First-principles data

crystal & symmetry & system & functional & result \\
\hline
gallium aluminum phosphide GaAl$_3$P$_4$ & P$\bar{4}$3m, #215 & Sr$_{\mathrm{Ga}}$ defect, ordered alloy & r2SCAN & Bader charge of the Sr atom (defect charge +1) 1.44 e; Bader charge of the Sr atom (defect charge 0) 1.41 e; Bader charge of the Sr atom (defect charge -1) 1.41 e \\
CuAu-ordered GaAlAs2 & P-4m2 & Sr on Al's site, an ordered alloy & r2SCAN & Bader charge of the Sr atom (defect charge -1) 1.40 e \\